Bi2PrZn3 (space group No. 164) (constrained to the Li3PrBi2 lattice) was studied in TASK, where its net spin moment equals 0.43 Bohr magnetons per atom.